[PBEsol on HSE06 geometries] HfO2 (Pca21, #29), fluorine-carbon pair (F_O–C_O), charge +2, spin 1/2, on the O site with 3 Hf at a mean 2.10 Å and the O site with 3 Hf at a mean 2.10 Å, about C1 symmetry (remark: the electron may be partly the host's own): sum of C atomic spin populations = 0.58 electrons, sum of F atomic spin populations = 0.02 electrons, sum of Hf atomic spin populations = 0.14 electrons, sum of O atomic spin populations = 0.26 electrons